| crystal | symmetry | case | method | result |
|---|---|---|---|---|
| Na3In3TeS8 | R-3m | - | r2SCAN+SOC | r2SCAN band gap with spin-orbit coupling 1.49 eV |
| RbK2NpBr6 | P21/c | 237Np Mössbauer spectrum | r2SCAN meta-GGA | Np Mössbauer shift δ (w.r.t. NpAl2) 29 mm/s |
| GdMgFe2O6 | P1 | - | r2SCAN+U | n-type DOS effective mass 2.0 mₑ; conduction band effective density of states N_c at 300 K 7.2e+19 per cm³; spacing of the two lowest conduction bands in the spin channel of the CBM 0.32 eV; separation between the spin-up and spin-down conduction band minima 0.81 eV; effective mass of holes 1.4 mₑ; effective hole mass for density of states calculations 2.2 mₑ |
| KI4 | P1 | - | r2SCAN+rVV10 | closest I–I contact distance 3.03 Å; K–I nearest-neighbor distance 3.48 Å |